Simulation summary

interface between two C11b MoSi2(110) slabs with an interlayer of 7.1 B atoms per nm², bottom-to-top order, close-packed directions parallel by r²SCAN + Landauer transport (remark: this method missed its lab check on sharp joins of pure metals; an idealized interface; sensitive to the cell, as the crystal has few channels; a lower structure may exist) => specific resistance 3.78 fΩ m², mean electron reflection probability 29.9 %, Landauer conductance per area 0.07921 ×10¹⁵ S/m²
TaN(100) (cubic, clean, distorted), O atom (bonded to H and C, and to Ta of the surface) of intact adsorbed MeOH, θ = 0.65 nm⁻² by PBEsol ΔSCF on r²SCAN+rVV10 geometries (remark: its lab check passed, but had no case like this; the thin slab distorts; the surface is metastable, as it has a lower form; the slab is probably too thin, so it may be 0.4 eV off) => core-level O 1s binding energy (from the Fermi level, calibrated to one measured line) 534.50 eV